Relaxed structures from a DFT study of the reaction BH3(g) + Cl* → BH2* + HCl(g) (exchange with a surface group; the two bonds swap partners) at a surface Ge atom next to Ge on Cl-covered Si(001)-2×1

They can include metastable forms and reference structures, such as a clean host or a free molecule. Learned potentials proposed many of the starting structures, and made any amorphous part.

A slab (Cl16Ge2H32Si110), relaxed in r2SCAN+rVV10 with the first 64 atoms held:
160
Lattice="15.3748 0 0 0 15.3748 0 0 0 25" pbc="T T F"
H 1.922 0.789 6
H 5.766 0.789 6
H 9.609 0.789 6
H 13.453 0.789 6
H 1.922 3.055 6
H 5.766 3.055 6
H 9.609 3.055 6
H 13.453 3.055 6
H 1.922 4.633 6
H 5.766 4.633 6
H 9.609 4.633 6
H 13.453 4.633 6
H 1.922 6.899 6
H 5.766 6.899 6
H 9.609 6.899 6
H 13.453 6.899 6
H 1.922 8.476 6
H 5.766 8.476 6
H 9.609 8.476 6
H 13.453 8.476 6
H 1.922 10.742 6
H 5.766 10.742 6
H 9.609 10.742 6
H 13.453 10.742 6
H 1.922 12.32 6
H 5.766 12.32 6
H 9.609 12.32 6
H 13.453 12.32 6
H 1.922 14.586 6
H 5.766 14.586 6
H 9.609 14.586 6
H 13.453 14.586 6
Si 1.922 1.922 6.968
Si 5.766 1.922 6.968
Si 9.609 1.922 6.968
Si 13.453 1.922 6.968
Si 1.922 5.766 6.968
Si 5.766 5.766 6.968
Si 9.609 5.766 6.968
Si 13.453 5.766 6.968
Si 1.922 9.609 6.968
Si 5.766 9.609 6.968
Si 9.609 9.609 6.968
Si 13.453 9.609 6.968
Si 1.922 13.453 6.968
Si 5.766 13.453 6.968
Si 9.609 13.453 6.968
Si 13.453 13.453 6.968
Si 0 1.922 8.327
Si 3.844 1.922 8.327
Si 7.687 1.922 8.327
Si 11.531 1.922 8.327
Si 0 5.766 8.327
Si 3.844 5.766 8.327
Si 7.687 5.766 8.327
Si 11.531 5.766 8.327
Si 0 9.609 8.327
Si 3.844 9.609 8.327
Si 7.687 9.609 8.327
Si 11.531 9.609 8.327
Si 0 13.453 8.327
Si 3.844 13.453 8.327
Si 7.687 13.453 8.327
Si 11.531 13.453 8.327
Si 3.874 0 9.684
Si 7.656 0 9.684
Si 11.562 0 9.684
Si 15.345 0 9.684
Si 3.872 3.843 9.682
Si 7.657 3.843 9.684
Si 11.562 3.843 9.684
Si 15.346 3.843 9.682
Si 3.875 7.687 9.686
Si 7.66 7.687 9.688
Si 11.559 7.687 9.688
Si 15.343 7.687 9.686
Si 3.872 11.532 9.682
Si 7.657 11.531 9.684
Si 11.562 11.531 9.684
Si 15.346 11.532 9.682
Si 1.922 0 10.964
Si 9.609 0 10.962
Si 1.922 3.844 10.964
Si 9.609 3.843 10.965
Si 1.922 7.688 10.965
Si 9.609 7.687 10.977
Si 1.922 11.532 10.964
Si 9.609 11.531 10.965
Si 5.764 0 11.118
Si 13.454 0 11.118
Si 5.763 3.84 11.114
Si 13.456 3.84 11.114
Si 5.768 7.687 11.122
Si 13.45 7.687 11.122
Si 5.763 11.535 11.114
Si 13.456 11.535 11.114
Si 1.922 1.922 12.286
Si 9.609 1.921 12.286
Si 1.922 5.765 12.287
Si 9.609 5.759 12.297
Si 1.922 9.61 12.287
Si 9.609 9.615 12.297
Si 1.922 13.453 12.287
Si 9.609 13.454 12.286
Si 5.764 1.921 12.516
Si 13.454 1.921 12.516
Si 5.759 5.758 12.512
Si 13.46 5.758 12.512
Si 5.758 9.617 12.512
Si 13.46 9.617 12.512
Si 5.764 13.454 12.516
Si 13.454 13.454 12.516
Si 0.093 1.921 13.768
Si 3.75 1.922 13.768
Si 7.779 1.915 13.765
Si 11.439 1.915 13.766
Si 7.767 5.722 13.764
Si 11.451 5.722 13.764
Si 0.094 5.764 13.769
Si 3.749 5.764 13.769
Si 0.094 9.61 13.769
Si 3.749 9.611 13.769
Si 7.767 9.652 13.764
Si 11.451 9.653 13.764
Si 0.093 13.453 13.768
Si 3.75 13.453 13.769
Si 7.779 13.46 13.765
Si 11.439 13.46 13.765
Si 0.712 0 14.982
Si 3.131 0 14.982
Si 8.4 0 14.98
Si 10.818 0 14.98
Si 0.712 3.842 14.983
Si 3.131 3.843 14.983
Si 8.399 3.822 14.992
Si 10.819 3.822 14.992
Si 0.712 7.687 14.981
Si 3.131 7.687 14.982
Ge 8.357 7.687 15
Ge 10.861 7.687 15
Si 0.712 11.532 14.983
Si 3.131 11.532 14.983
Si 8.399 11.553 14.992
Si 10.819 11.553 14.992
Cl 0.008 0 16.916
Cl 3.835 0.002 16.916
Cl 7.695 -0.001 16.914
Cl 11.524 0 16.913
Cl 0.006 3.842 16.916
Cl 3.836 3.843 16.916
Cl 7.693 3.829 16.923
Cl 11.524 3.83 16.923
Cl 0.02 7.687 16.917
Cl 3.823 7.688 16.917
Cl 0.007 11.531 16.916
Cl 3.835 11.532 16.917
Cl 7.693 11.545 16.923
Cl 11.525 11.546 16.922
Cl 7.609 7.686 17.026
Cl 11.607 7.688 17.026

A slab (BCl15Ge2H34Si110), relaxed in r2SCAN+rVV10 with the first 64 atoms held:
162
Lattice="15.3748 0 0 0 15.3748 0 0 0 25" pbc="T T F"
H 1.922 0.789 6
H 5.766 0.789 6
H 9.609 0.789 6
H 13.453 0.789 6
H 1.922 3.055 6
H 5.766 3.055 6
H 9.609 3.055 6
H 13.453 3.055 6
H 1.922 4.633 6
H 5.766 4.633 6
H 9.609 4.633 6
H 13.453 4.633 6
H 1.922 6.899 6
H 5.766 6.899 6
H 9.609 6.899 6
H 13.453 6.899 6
H 1.922 8.476 6
H 5.766 8.476 6
H 9.609 8.476 6
H 13.453 8.476 6
H 1.922 10.742 6
H 5.766 10.742 6
H 9.609 10.742 6
H 13.453 10.742 6
H 1.922 12.32 6
H 5.766 12.32 6
H 9.609 12.32 6
H 13.453 12.32 6
H 1.922 14.586 6
H 5.766 14.586 6
H 9.609 14.586 6
H 13.453 14.586 6
Si 1.922 1.922 6.968
Si 5.766 1.922 6.968
Si 9.609 1.922 6.968
Si 13.453 1.922 6.968
Si 1.922 5.766 6.968
Si 5.766 5.766 6.968
Si 9.609 5.766 6.968
Si 13.453 5.766 6.968
Si 1.922 9.609 6.968
Si 5.766 9.609 6.968
Si 9.609 9.609 6.968
Si 13.453 9.609 6.968
Si 1.922 13.453 6.968
Si 5.766 13.453 6.968
Si 9.609 13.453 6.968
Si 13.453 13.453 6.968
Si 0 1.922 8.327
Si 3.844 1.922 8.327
Si 7.687 1.922 8.327
Si 11.531 1.922 8.327
Si 0 5.766 8.327
Si 3.844 5.766 8.327
Si 7.687 5.766 8.327
Si 11.531 5.766 8.327
Si 0 9.609 8.327
Si 3.844 9.609 8.327
Si 7.687 9.609 8.327
Si 11.531 9.609 8.327
Si 0 13.453 8.327
Si 3.844 13.453 8.327
Si 7.687 13.453 8.327
Si 11.531 13.453 8.327
Si 3.873 0 9.682
Si 7.657 0 9.682
Si 11.564 0 9.681
Si 15.345 0 9.684
Si 3.873 3.844 9.683
Si 7.658 3.842 9.681
Si 11.563 3.844 9.685
Si 15.343 3.844 9.684
Si 3.876 7.687 9.685
Si 7.66 7.687 9.687
Si 11.557 7.687 9.689
Si 15.341 7.687 9.686
Si 3.874 11.531 9.683
Si 7.658 11.533 9.681
Si 11.563 11.53 9.685
Si 15.343 11.531 9.684
Si 1.922 0 10.964
Si 9.612 0 10.957
Si 1.921 3.843 10.963
Si 9.609 3.844 10.962
Si 1.921 7.687 10.962
Si 9.608 7.687 10.978
Si 1.921 11.532 10.964
Si 9.609 11.531 10.962
Si 5.763 0 11.114
Si 13.454 0 11.119
Si 5.767 3.841 11.113
Si 13.454 3.846 11.123
Si 5.769 7.687 11.121
Si 13.448 7.687 11.125
Si 5.767 11.533 11.113
Si 13.454 11.529 11.123
Si 1.922 1.922 12.287
Si 9.612 1.919 12.28
Si 1.918 5.766 12.285
Si 9.6 5.757 12.294
Si 1.918 9.609 12.284
Si 9.599 9.618 12.294
Si 1.922 13.453 12.287
Si 9.612 13.456 12.279
Si 5.763 1.92 12.509
Si 13.453 1.921 12.517
Si 5.775 5.758 12.512
Si 13.454 5.768 12.527
Si 5.775 9.617 12.512
Si 13.454 9.607 12.527
Si 5.763 13.455 12.509
Si 13.453 13.453 12.517
Si 0.093 1.921 13.768
Si 3.752 1.921 13.767
Si 7.78 1.912 13.752
Si 11.437 1.915 13.765
Si 11.43 5.727 13.769
Si 0.099 5.771 13.78
Si 3.757 5.758 13.751
Si 7.778 5.755 13.78
Si 0.099 9.603 13.78
Si 3.757 9.616 13.751
Si 7.778 9.619 13.78
Si 11.43 9.647 13.769
Si 0.093 13.453 13.768
Si 3.753 13.453 13.767
Si 7.78 13.462 13.752
Si 11.437 13.46 13.765
Si 0.713 0 14.981
Si 3.132 0 14.98
Si 8.397 0 14.973
Si 10.815 0 14.978
Si 0.714 3.842 14.982
Si 3.133 3.845 14.977
Si 8.388 3.823 14.973
Si 10.807 3.821 14.989
Si 0.745 7.687 15
Si 3.17 7.687 14.959
Ge 10.786 7.687 15.002
Si 0.714 11.532 14.982
Si 3.133 11.53 14.977
Si 8.389 11.552 14.974
Si 10.808 11.554 14.989
Ge 8.262 7.687 15.113
Cl 0.01 0 16.916
Cl 3.835 0.001 16.916
Cl 7.687 0 16.905
Cl 11.519 0 16.913
Cl 0.012 3.84 16.918
Cl 7.671 3.777 16.906
Cl 11.505 3.83 16.925
Cl 3.835 3.854 16.914
Cl 0.077 7.687 16.946
Cl 3.993 7.688 16.859
Cl 0.012 11.534 16.918
Cl 3.835 11.521 16.914
Cl 11.506 11.546 16.924
Cl 7.672 11.597 16.906
Cl 11.61 7.688 17.018
B 7.81 7.686 17.105
H 7.719 6.646 17.668
H 7.696 8.726 17.664
